crystal, symmetry, system, method, result
α-Al2O3, R-3c, Br on O's site, DFT-r2SCAN, "Q_Bader(Br), q = +3 0.02 e; Q_Bader(Br), q = +2 -0.62 e; Q_Bader(Br), q = +1 -0.90 e"
alpha-NbO2, -, "Br substitutional on O, 16f Wyckoff site, 3 Nb neighbours, mean distance 2.04 Å", DFT-r2SCAN, "Q_Bader(Br), q = +1 -0.51 e"
anatase TiO2, -, Br substitutional on O, DFT-r2SCAN, "Q_Bader(Br), q = +7 1.95 e; Q_Bader(Br), q = +5 1.13 e; Q_Bader(Br), q = +3 0.23 e; Q_Bader(Br), q = +1 -0.50 e"
monoclinic As2Se3, -, "Br substitutional on Se, 4e site, 2-fold As coordination, ⟨d⟩ = 2.43 Å", r2SCAN+rVV10, "Q_Bader(Br), q = +1 -0.38 e; Q_Bader(Br), q = 0 -0.42 e; Q_Bader(Br), q = -1 -0.54 e"
B-Ta2O5, C2/c, "Br on O's site, on the 4e site with 2 Ta neighbours at a mean 1.91 Å", DFT-r2SCAN, "Q_Bader(Br), q = +3 0.34 e; Q_Bader(Br), q = +1 -0.51 e"